hydrogenated amorphous silicon carbide (SiC:H) with 42% H (modelled as Si40C44H60), reaction Si-Si + HCl → Si-Cl + H-Si of one molecule with one Si-Si bond, at one 2.4 Å bond picked as typical, with the attacked Si bonded to 1 H, 1 C and 2 Si, and the leaving Si to 3 C and 1 Si at angles of 89°, 111° and 119° to the bond by r2SCAN on r2SCAN+rVV10 geometries (remark: the same calculation in r2SCAN+rVV10 missed its lab check on reaction energies; the glass is a bond-switching model) -> reaction energy relative to the gas-phase molecule and the pristine glass (negative = exothermic) 0.85 eV
a-SiO₂ with free OH at 1.4 per nm², ligand transfer O* + SF4 → O-SF3* + F*, which hands F to a top Si atom (originally bonded to 4 O), 1.45 nm² cell by HSE06-D3(BJ)//r2SCAN+rVV10 (remark: not checked against measurements; one patch of a glass that a learned potential made; other bonds change too; the site is in a strained three-membered ring; the surface is metastable, as it has a lower form) -> reaction energy referenced to the separated reactants -1.75 eV
the reaction Mo(EtCp)* + O* → Mo(cyclo[C(CH2CH2)CHCHCHCH])* + OH* on Mo(110) by rev-vdW-DF2 (remark: this method puts whole depositions too far uphill) -> reaction energy relative to isolated adsorbed species, without coadsorbate interactions 0.67 eV
bare W(110), reaction Hf(NMe2)4 → C8H23HfN4* + H* (by C-H scission; Hf(NMe2)4 = tetrakis(dimethylamido)hafnium) at a full inhibitor layer of (dimethylamino)trimethylsilane (bound by SiMe3(NMe2) → SiC5H14N* + ½ H2; 2.0 per nm²), less one molecule per cell,, 1.48 nm² cell by r2SCAN+rVV10 (remark: not checked against measurements) -> ΔE, separated reactants → adsorbed products -2.85 eV
silicon (100) surface in the 2×1 reconstruction with one hydrogen atom at each end of every dimer, etch step (*Si)SiBr3 + HBr(g) → *SiH + SiBr4(g) (HBr breaking the last Si-Si back bond; once the site has reacted with 2 HBr), 1.18 nm² cell by RPBE//r2SCAN+rVV10 (remark: not checked against measurements; may include the relief of strain in an etched pit) -> E_rxn (non-interacting products minus non-interacting reactants) -1.82 eV, reaction energy before product desorption (relative to isolated reactants) -1.50 eV, desorption energy of the gas-phase product -0.32 eV
chlorinated (1̄11) surface of monoclinic HfO₂ with terminal and bridging Cl coverages of 2.3 and 6.9 nm⁻², respectively, reaction Cl* + BuSH → SBu* + HCl (BuSH = butanethiol), 1.31 nm² cell by ωB97M-V//r2SCAN+rVV10 (remark: not checked against measurements; includes the strain of a crowded layer) -> ΔE, separated reactants → adsorbed products 0.17 eV, reaction energy to the fully separated products, referenced to the separated reactants 0.48 eV, by-product desorption energy 0.31 eV
clean (101̄0) surface of GaN, reaction Al(CH3)3(g) → Al(CH3)2* + CH3* (dissociative adsorption; Al(CH3)2 goes to the N atom and CH3 to the Ga atom) at two bonded surface atoms (bare Ga and bare N), 1.32 nm² cell by ωB97M-V//r2SCAN+rVV10 (remark: not checked against measurements) -> energy of reaction, from isolated reactants to product -3.02 eV
the reaction CH3CH(CH3)OH* → CH3CH(CH2)OH* + H* on Rh(111) by r2SCAN+rVV10//rev-vdW-DF2 (remark: not checked against measurements; the slab's lower magnetic state isn't used) -> reaction energy relative to isolated adsorbed species, without coadsorbate interactions -0.11 eV
the reaction Ru(EtCp)(dmpd)* + O* → Ru(cyclo[C(CH2CH2)CHCHCHCH])(dmpd)* + OH* on Ru(10-11), dmpd: 2,4-dimethylpentadienyl by r2SCAN+rVV10//rev-vdW-DF2 (remark: this method puts whole depositions too far uphill) -> reaction energy relative to isolated adsorbed species, without coadsorbate interactions -3.24 eV
amorphous GeS2, reaction S-S + HF → S-F + H-S of one molecule with one S-S bond, lowest found in a search over such bonds by r2SCAN on r2SCAN+rVV10 geometries (remark: the same calculation in r2SCAN+rVV10 missed its lab check on reaction energies; a learned potential made the glass) -> reaction energy relative to the gas-phase molecule and the pristine glass (negative = exothermic) 0.99 eV
*SiH₂Br → *SiHBr + *H on NbSi₂(101̄2) (Si-terminated) by rev-vdW-DF2 (remark: not checked against measurements) -> reaction energy relative to isolated adsorbed species, without coadsorbate interactions -0.35 eV
a-Si₂N₂O surface with 1.7 NH₂ nm⁻², 3.4 OH nm⁻² and 3.4 NH nm⁻², reaction O-H* + Hf(NMe2)4 → O-Hf(NMe2)3* + HNMe2 (with further changes of bonds; Hf(NMe2)4 = tetrakis(dimethylamido)hafnium), 1.18 nm² cell by HSE06-D3(BJ)//r2SCAN+rVV10 (remark: not checked against measurements; its edge-sharing tetrahedra may be unusually reactive; one patch of a glass that a learned potential made; other bonds change too; the slab has a lower form) -> ΔE, separated reactants → adsorbed products -2.24 eV, reaction energy to the fully separated products, referenced to the separated reactants -1.81 eV, by-product desorption energy 0.43 eV